DFT results

Formula; Space group; Case; measured; Functional; Remark; Surface energy [J/m²]
CdZn2O3(010) surface; Imm2; 15.0 Å thick film; -; SevenNet-l3i5+D3(BJ) (machine-learned potential); -; 1.1
Ti2NbN3(001) surface; Immm; 4.5 Å thick film; -; PET-OMat-S (machine-learned potential); -; 2.5
Bi4PO4Cl(010) surface; C2/m; 3.8 Å thick film; -; MACE-MPA-0+D3(BJ) (machine-learned potential); -; 0.6
WC-type NbN(11-20) surface; P-6m2; 14.8 Å thick film; -; LDA; doubtful: it includes the strain energy of another functional's geometry; 3.5
Mn2CoNiP2; P21/m; (010) surface, 3.4 Å film; -; PBEsol; -; 2.3
Al2O3(11-20) surface; R-3; 9.7 Å thick film; Al2O3 (phase not stated): mean surface energy 0.9 J/m²; LDA; doubtful: it includes the strain energy of another functional's geometry; 2.2
PbCdSSe(11-20) surface; R3m; 4.1 Å thick film; -; MACE-MPA-0+D3(BJ) (machine-learned potential); -; 0.4
ZrN(10-10) surface; P63/mmc; 8.2 Å thick film; -; PET-MAD-S 1.6 (machine-learned potential); -; 1.8
cubic ZnTe(110) surface; -; 6.6 Å thick film; surface energy 0.56 J/m² ((110) face, fracture energy, fracture experiments); MACE-MPA-0 (machine-learned potential); -; 0.2
rock-salt ScN; Fm-3m; (110) surface, 9.6 Å film; -; PBE; -; 2.6
NbWMo(010) surface; Fmm2; 4.5 Å thick film; -; PBE; doubtful: it includes the strain energy of another functional's geometry; 2.8
Nb2Cr2CN(110) surface; P4mm; 6.4 Å thick film; -; optB88-vdW; doubtful: it includes the strain energy of another functional's geometry; 2.2
SrCo2As2(101) surface; I4/mmm; 3.7 Å thick film; -; PBE; -; 1.0
B2 CoFe(110) surface; Pm-3m; 5.9 Å thick film; -; PBEsol; -; 2.7
ε-Ti2N; P42/mnm; (100) surface, 7.4 Å film; -; PET-OMAD-S (machine-learned potential); -; 2.5
tetragonal WSi2; I4/mmm; (001) surface, 15.7 Å film; -; r2SCAN; doubtful: it includes the strain energy of another functional's geometry; 2.7
B2 FeAl(110) surface; -; 10.1 Å thick film; -; MS2; doubtful: it includes the strain energy of another functional's geometry; 1.8
HfCoSi(110) surface; F-43m; 10.2 Å thick film; -; r²SCAN+rVV10; doubtful: it includes the strain energy of another functional's geometry; 2.1
ε-Ag3Sn(100) surface; -; 9.8 Å thick film; -; PBE; -; 0.5
B1 InAs(001) surface; -; 16.9 Å thick film; InAs (F-43m): surface energy 0.43 J/m² (single crystal, (110) face, indentation); PBEsol; doubtful; 0.5
Si2N2O(110) surface; Cmc21; 4.7 Å thick film; -; PBEsol; -; 1.9
CuS2(100) surface; Pnnm; 4.7 Å thick film; -; SevenNet-0 (machine-learned potential); -; 0.3
AsSbSTe2; C2/m; (010) surface, 8.1 Å film; -; PBE; -; 0.1
ordered Ta0.6Nb0.4(001) surface; C2/m; 5.1 Å thick film; -; PBE; doubtful: it includes the strain energy of another functional's geometry; 2.4